Computed values

r²SCAN+U gives rhodonite (MnSiO₃) (T = 300 K) a phonon frequency at 50% of cumulative κ_lat (grain size 100 nm) of 64 cm⁻¹ and a phonon frequency at 90% of cumulative κ_lat (grain size 100 nm) of 292 cm⁻¹.

PBEsol + SOC gives Sn₄Ir₄Sr₃ (I-43m) a resistivity temperature coefficient α at 300 K of 0.35 % per K, an electrical resistivity at 77 K of 27 μΩ cm, a 300 K resistivity of a 8 nm line along the most conductive of the three axes of 200 μΩ cm, a current-weighted electron mean free path at 300 K of 3.8 nm, a Drude scattering time τ at 300 K of 9.0 fs and an electron thermal conductivity ke at 300 K (WF law) of 5.3 W m-1 K-1.

r²SCAN gives GeSi₃ (P-4m2) a vibrational frequency with the highest IR intensity of 488 cm⁻¹, a highest infrared intensity among the vibrational modes of 0.95 km/mol, a total IR intensity of 2.81 km/mol and a highest LO frequency of the IR-active modes of 495 cm⁻¹.

r²SCAN predicts that Be₃SrO₄ (P-62c) (T = 600 K) has an a-axis lattice thermal conductivity of 5.7 W m-1 K-1, a κ_lat (b axis) of 5.7 W m-1 K-1 and a κL,c of 4.8 W m-1 K-1.

r²SCAN gives PdNi₃Y₂Ge₄ (P-4m2) a resistivity temperature coefficient α at 300 K of 0.36 % per K, an electrical resistivity at 77 K of 3.8 μΩ cm, a 300 K resistivity of a 8 nm line along the most conductive of the three axes of 31 μΩ cm, a current-weighted electron mean free path at 300 K of 5.6 nm, a Drude scattering time τ at 300 K of 9.3 fs and an electron thermal conductivity ke at 300 K (WF law) of 32 W m-1 K-1.

r²SCAN predicts that Rh₂ZnO₄ (Fd-3m) has a pressure coefficient of the highest-frequency mode of 5.0 cm-1/GPa, a Grüneisen parameter γi of the highest-wavenumber mode of 1.63, a minimum mode Grüneisen parameter γ_min (ω ≥ 50 cm-1) of -0.02 and a bulk modulus (K) of 201 GPa.

r²SCAN gives Ag₃PSe₄ (Pmn2₁) a vibrational frequency with the highest IR intensity of 376 cm⁻¹, a highest infrared intensity among the vibrational modes of 352 km/mol, a total IR intensity of 1130 km/mol and a highest LO frequency of the IR-active modes of 421 cm⁻¹.

r²SCAN + SOC predicts that PdPS (Pbcn) (remark: The undoped crystal's own electrons and holes change the coefficient by 10 μV/K or more up to 10¹⁹ per cm³ at 900 K, and the second set's often at heavier doping and lower temperature too. Those values, of which some even have their sign reversed, hang on the gap, and on giving electrons and holes the same relaxation time. r2SCAN usually makes a gap too narrow. HSE06 gives these bands a gap of 1.80 eV) has an electrical conductivity per relaxation time σ/τ of the undoped material at 600 K of 0.0011 ×10¹⁸ per Ω m s and an electrical conductivity per relaxation time σ/τ of the undoped material at 900 K of 0.045 ×10¹⁸ per Ω m s.